monoclinic Al<sub>2</sub>GaB<sub>3</sub>N<sub>6</sub> (space group Cm) / PBEsol / hole eff. mass (directional harmonic avg.) 0.676 m0 / polycrystalline shear modulus in the Voigt-Reuss-Hill approximation 140.8 GPa / polycrystalline Young's modulus (Hill) 355.8 GPa / highest Gamma-point phonon wavenumber of the calculated cell 1038 1/cm / formation energy referenced to the R3m phases of GaBN<sub>2</sub> and AlBN<sub>2</sub> -2.503 meV per atom / Poisson's ratio (Hill) 0.263
monoclinic SnGe<sub>2</sub>N<sub>4</sub> (space group P2<sub>1</sub>/m) / LDA (remark: doubtful) / hole eff. mass (directional harmonic avg.) 1.688 m0
cubic V<sub>4</sub>Co<sub>4</sub>SnSi<sub>3</sub> (space group P-43m) / mBJ / hole eff. mass (directional harmonic avg.) 1.665 m0
monoclinic ordered InCl<sub>0.5</sub>I<sub>0.5</sub> (space group C2/m) / PBE (remark: doubtful) / hole eff. mass (directional harmonic avg.) 0.266 m0
Mg3ZnS3O (space group Amm2) / mBJ / hole eff. mass (directional harmonic avg.) 0.660 m0
rhombohedral Lu<sub>4</sub>Al<sub>3</sub>GaO<sub>12</sub> (space group R3) / PBE+D3(BJ) / hole eff. mass (directional harmonic avg.) 1.779 m0
rhombohedral PbCdTe<sub>2</sub> (space group R3m) / vdW-DF-cx / hole eff. mass (directional harmonic avg.) 0.386 m0
rhombohedral ScInGaAlSe<sub>6</sub> (space group R3) / PBEsol / hole eff. mass (directional harmonic avg.) 0.799 m0 / formation energy referenced to the R3 phases of In<sub>2</sub>GaAlSe<sub>6</sub> and Sc<sub>2</sub>GaAlSe<sub>6</sub> -0.894 meV per atom
monoclinic HfPt<sub>2</sub>S<sub>6</sub> (space group C2/m) / PBE / hole eff. mass (directional harmonic avg.) 1.064 m0
tetragonal KO<sub>4</sub>Br (space group I4<sub>1</sub>/a) / PBEsol / hole eff. mass (directional harmonic avg.) 6.734 m0
orthorhombic HfSnSiGeO<sub>8</sub> (space group Cmm2) / r²SCAN / hole eff. mass (directional harmonic avg.) 1.586 m0 / polycrystalline shear modulus in the Voigt-Reuss-Hill approximation 129.7 GPa / polycrystalline Young's modulus (Hill) 331.2 GPa / highest Gamma-point phonon wavenumber of the calculated cell 847.4 1/cm / formation energy referenced to the Cmmm phases of Sn<sub>2</sub>SiGeO<sub>8</sub> and Hf<sub>2</sub>SiGeO<sub>8</sub> 10.22 meV per atom / Poisson's ratio (Hill) 0.277
triclinic Zr<sub>2</sub>SnSiO<sub>8</sub> (space group P-1) / PBEsol / hole eff. mass (directional harmonic avg.) 2.176 m0 / polycrystalline shear modulus in the Voigt-Reuss-Hill approximation 103.6 GPa / polycrystalline Young's modulus (Hill) 267.7 GPa / highest Gamma-point phonon wavenumber of the calculated cell 785.5 1/cm